NiVO₃ (Cc, No. 9); r2SCAN+U; degree of spin polarisation of a current flowing in the best direction 0.00 %; maximum altermagnetic spin splitting 0.00 eV; average altermagnetic (AM) splitting of opposite-spin bands 0.000 eV; altermagnetic (AM) stabilisation energy ΔE = min(E_non-AM) − min(E_AM) -13.9 meV per magnetic atom
PdRu2O4 (Pm); r²SCAN; total magnetic moment per atom 0.04 μB/atom